Calculated properties

[DFT-r2SCAN] AlGa2In2As3Sb2 (Cm, No. 8): energy of mixing from Ga4AlAs3Sb2 and In4AlAs3Sb2 in the R3m structure = 9.868 meV/atom
[DFT-HSE06] AlGa3InAs3Sb2 (Cm, No. 8) (remark: doubtful: it includes the strain energy of another functional's geometry): energy of mixing from Ga4AlAs3Sb2 and In4AlAs3Sb2 in the R3m structure = 9.356 meV/atom